{"compound": "diamond cubic Si", "space_group": "Fd-3m", "system": "Mg on Si's site, net spin 3 μB at charge +1 and 2 μB at charge 0", "method": "DD-r2SCAN", "remark": "the spin is unsure; such barriers missed their lab check, and real ones can be far lower", "Marcus barrier for electron capture in charge state +1 [eV]": 1.36, "Marcus activation energy for hole capture by the defect in charge state 0 [eV]": 0.01}
{"compound": "monoclinic hafnium dioxide", "system": "Ta interstitial, net spin 1 μB at charge +2 and 0 μB at charge +1", "method": "r²SCAN", "remark": "the host also self-traps holes; such barriers missed their lab check, and real ones can be far lower", "Marcus activation energy for hole capture by the defect in charge state +1 [eV]": 2.37}